| crystal | space group | system | theory | remark | result |
|---|---|---|---|---|---|
| SnPt3S2Se6 | - | sheet | TPSS | doubtful | conduction band minimum below the vacuum level 4.70 eV |
| GaInSe3 | R32, #155 | Zn_Ga, 1 of 6 replaced | DFT-LDA | doubtful: it includes the strain energy of another functional's geometry | substitutional energy 0.70 eV |
| MoNbN2 | P63/mmc, #194 | Pb_Nb, 1 of 8 replaced | DFT (PBE) | - | unit cell dimension a 2.897 Å; cell length c 11.87 Å; mean distance between the dopant and its 6 nearest neighbours 2.502 Å; per-atom volume change ΔV/V0 3.065 % |
| GaAl4As5 | Imm2 | (100) surface, 8.0 Å film | HSE06@PBE | - | calculated bandgap 1.78 eV |